θ-Al₂O₃, V(O)–Si(Al) pair, charge 0, spin 1/2, on the Al site with 4 O at a mean 1.77 Å and the O site with 3 Al at a mean 1.79 Å, about C1 symmetry, nucleus: Al with 3 O at 1.81 to 1.87 Å and 1 Si at 2.45 Å, 2.99 Å from the atom with the most spin; HSE06 (remark: the isotropic part lacks core polarization); isotropic component of the aluminum-27 hyperfine interaction 46.5 MHz; ²⁷Al dipolar hyperfine coupling b (A∥ = a_iso + 2b) 17.8 MHz
2H-AlN, Ag(Al) defect, charge 0, spin 1, about C1 symmetry, nucleus: Al with 4 N at 1.88 to 1.90 Å, 4.59 Å from the atom with the most spin; r²SCAN on HSE06 geometries (remark: the isotropic part lacks core polarization); isotropic component of the aluminum-27 hyperfine interaction -7.36 MHz; ²⁷Al dipolar hyperfine coupling b (A∥ = a_iso + 2b) 0.32 MHz